Simulation summary

Co2OS (No. 122) was studied in DFT-r2SCAN (remark: not the ground state; doubtful), where its density equals 5.673 g/cm³, its mean distance to the nearest neighbour equals 1.932 Å, its lattice constant a equals 4.425 Å, its lattice constant c equals 9.924 Å and its mean distance from the Co site to its 2 nearest neighbours equals 1.854 Å.
Within PBEsol+DMFT, V2S5 (No. 11) is found to have a largest lasting moment of a d shell in the paramagnet of 0.095 μB, a largest instantaneous moment of a d shell of 1.753 μB and a mass enhancement of the quasiparticles of 1.161.